According to PBE0-D3(BJ)//ωB97X-D3(BJ), dissociative electron attachment to gas-phase SiCl2(OH)2 forming OH⁻ and SiCl2(OH) (remark: not checked against measurements) has a thermochemical onset at 0 K of 3.84 eV.